Computed values

[LDA] strontium molybdenum chromium oxide (Sr2MoCrO6) (P4/mmm, no. 123), +2% biaxial strain in the (001) plane (remark: not the ground state): strain normal to the (001) plane = -1.245 %